The (110) surface of BeCdO2 (I-42d) (6.5 Å film) was studied in optB86b-vdW (remark: doubtful: it includes the strain energy of another functional's geometry), where its surface energy equals 1.19 J/m2.
Within HSE06 hybrid DFT, the (110) surface of NaCaCoH6 (F-43m) (9.8 Å film) is found to have a surface energy of 0.58 J/m2.
A (001) slab of florenskyite (TiFeP) (10.1 Å thick film) was studied in r2SCAN meta-GGA (remark: doubtful), where its surface energy equals 2.15 J/m2.
A (100) slab of LaZnAl (Imm2) (4.6 Å thick film) was studied in DFT (PBEsol), where its surface energy equals 1.21 J/m2.
Within PET-OMat-S (machine-learned potential), a (10$\bar{1}$0) slab of La$_{3}$FeGa$_{3}$Ge$_{2}$ (P$\bar{6}$2m) (18.5 Å thick film) is found to have a surface energy of 0.73 J/m2.
The (11-20) surface of Cd2HgO3 (R-3m) (6.8 Å film) was studied in HSE06 hybrid DFT, where its surface energy equals 0.55 J/m2.
A (100) slab of Ca$_{3}$Rh (Pnma) (7.6 Å thick film) was studied in DFT (PBEsol), where its surface energy equals 0.60 J/m2.
Within MS-PBEl, a (110) slab of Ta$_{5}$Ru (P4/mmm) (9.1 Å thick film) (remark: doubtful: it includes the strain energy of another functional's geometry) is found to have a surface energy of 2.70 J/m2.
Within HSE06 hybrid DFT, a (10$\bar{1}$0) slab of NbCu$_{2}$ (P6/mmm) (11.0 Å thick film) (remark: doubtful: it includes the strain energy of another functional's geometry) is found to have a surface energy of 2.26 J/m2.
The (100) surface of Pd4AuIn (C2/m) (12.6 Å film) was studied in PET-MAD-S 1.6 (machine-learned potential), where its surface energy equals 1.60 J/m2.
Within HSE06 hybrid DFT, a (100) slab of BaCu$_{2}$Sb$_{2}$ (P4/nmm) (6.9 Å thick film) (remark: doubtful: it includes the strain energy of another functional's geometry) is found to have a surface energy of 0.62 J/m2.
Within WC, a (001) slab of IrSiTe (P2$_{1}$/c) (14.5 Å thick film) (remark: doubtful: it includes the strain energy of another functional's geometry) is found to have a surface energy of 1.24 J/m2.
Within DFT (PBEsol), a (001) slab of ScIrGa (Pnma) (3.7 Å thick film) is found to have a surface energy of 1.70 J/m2.
Within r²SCAN+rVV10, a (110) slab of ZrPbO$_{4}$ (I4$_{1}$/a) (3.7 Å thick film) is found to have a surface energy of 1.20 J/m2.
A (11$\bar{2}$0) slab of Mo$_{2}$CoNiSi$_{2}$ (R3m) (3.9 Å thick film) was studied in HSE06 hybrid DFT (remark: doubtful: it includes the strain energy of another functional's geometry), where its surface energy equals 2.08 J/m2.
A (010) slab of Au$_{3}$In$_{5}$Sb (Imm2) (13.9 Å thick film) was studied in WC (remark: doubtful: it includes the strain energy of another functional's geometry), where its surface energy equals 0.70 J/m2.
Within DFT (PBEsol), the (001) surface of La2CrO6 (C2/c) (4.0 Å film) is found to have a surface energy of 0.70 J/m2.
Within PET-OMat-S (machine-learned potential), a (101) slab of MnCo$_{5}$ (P4/mmm) (7.1 Å thick film) is found to have a surface energy of 2.54 J/m2.
Within rMS-RPBEl, the (100) face of CeCo2Ge2 (I4/mmm, No. 139) (4.0-Å-thick slab) (remark: doubtful: it includes the strain energy of another functional's geometry) is found to have a surface energy of 1.34 J/m2.
A (11$\bar{2}$0) slab of MgTi$_{3}$O$_{6}$ (R$\bar{3}$) (5.2 Å thick film) was studied in DFT-LDA (remark: doubtful: it includes the strain energy of another functional's geometry), where its surface energy equals 1.52 J/m2.
Within DFT-LDA, a (100) slab of KSnBr$_{3}$ (Cmcm) (8.6 Å thick film) (remark: doubtful: it includes the strain energy of another functional's geometry) is found to have a surface energy of 0.27 J/m2.
A (100) slab of AgBiSTe (P4/nmm) (11.7 Å thick film) was studied in r²SCAN+SOC (remark: doubtful: it includes the strain energy of another functional's geometry), where its surface energy equals 0.16 J/m2.
Within r2SCAN meta-GGA, a (100) slab of NaCuF$_{3}$ (Pnma) (11.1 Å thick film) is found to have a surface energy of 0.41 J/m2.
Within DFT (PBEsol), a (11$\bar{2}$0) slab of Ca$_{2}$AsI (R$\bar{3}$m) (8.7 Å thick film) is found to have a surface energy of 0.72 J/m2.
Within r²SCAN+D4, a (110) slab of beta-SrHN (10.4 Å thick film) (remark: doubtful: it includes the strain energy of another functional's geometry) is found to have a surface energy of 0.65 J/m2.
The (110) surface of Ti3TaIn2 (P4/mmm) (9.3 Å film) was studied in rVV10 (remark: doubtful: it includes the strain energy of another functional's geometry), where its surface energy equals 1.78 J/m2.
The (100) surface of TiRu4Ge3 (I4/mmm) (8.5 Å film) was studied in r²SCAN+SOC (remark: doubtful: it includes the strain energy of another functional's geometry), where its surface energy equals 1.63 J/m2.
Within DFT (PBEsol), the (110) surface of BeH2 (I-42d) (11.1 Å film) is found to have a surface energy of 1.00 J/m2.
Within PET-OMat-S (machine-learned potential), a (11$\bar{2}$0) slab of TaW$_{3}$N$_{4}$ (P$\bar{6}$m2) (7.2 Å thick film) is found to have a surface energy of 1.86 J/m2.
A (010) slab of Mg$_{2}$SiO$_{4}$ (Fddd) (9.3 Å thick film) was studied in DFT (PBEsol), where its surface energy equals 0.86 J/m2.
Within r2SCAN meta-GGA, a (100) slab of HgP$_{2}$ (Pna2$_{1}$) (14.7 Å thick film) is found to have a surface energy of 0.38 J/m2.
Within SevenNet-0 (machine-learned potential), a (101) slab of Ti$_{4}$Ru$_{5}$Al (P4/mmm) (8.9 Å thick film) is found to have a surface energy of 2.39 J/m2.